Calculated properties

## amorphous SiO2 with 4.1 OH per nm², F atom (bonded to Si of the surface; accepting an H bond from O) of reacted XeF2 (split into FXe (on O) and F (on Si)), coverage 0.69 per nm²
r2SCAN+rVV10 results
remark: one small patch, and a learned potential made the glass; the surface is metastable, as it has a lower form; other products may be lower
bond length F-Si (to the surface): 1.60 Å
hydrogen-bond length from H to its acceptor (accepted from O): 1.81 Å
height above the adsorbate-free surface's top heavy atom: -0.7 Å

## diamond cubic Si, substitutional Zn adjacent to the F interstitial (Zn_{Si}–F_{i}), C1 geometry, q = -1
PBEsol at r2SCAN's lattice results
bond length F-Si (at the defect, 64-site cell, one k-point): 1.660 Å